Calculated properties

crystal  system  method  remark  energy change on moving the solute from a substitutional site in bulk RhAl to the most stable segregation site [eV]
substitutional Si at the Rh site of the Σ5 (310)[001] symmetric tilt grain boundary in CsCl-type RhAl  A = 0.84 nm² per solute  PBEsol  not checked against measurements; the solute relaxes over 1 Å off that site  -2.39